Computed values

Nb₃AsP₂ (Cm) (ordering with Cm symmetry, 42% of pairs unlike) was studied in PET-MAD-S 1.6 (machine-learned potential), where its E − E(Cm order, 25% unlike pairs) equals 4.128 meV/atom.